Computed values

When a surface Ir atom (bonded to 9 Ir, and to O of the adsorbate; 1.2 Å below the adsorbate-free surface's top heavy atom; one of 2 alike) beside intact adsorbed SO2 on Ir(111) with a quarter monolayer of O adsorbed at fcc hollows in a (2×2) pattern (adsorption density 0.98 nm⁻²) is calculated with r²SCAN ΔSCF on r²SCAN+rVV10 geometries (remark: a bond of the surface opens), the Ir 4f7/2 core-level binding energy relative to EF (calibrated against one experimental peak) is 60.61 eV, the Ir 4f7/2 CLS relative to the substrate component is -0.19 eV, the initial-state term of ΔEB(Ir 4f7/2) relative to the substrate line is -0.23 eV and the final-state contribution to the Ir 4f7/2 core-level shift relative to the substrate peak is 0.04 eV.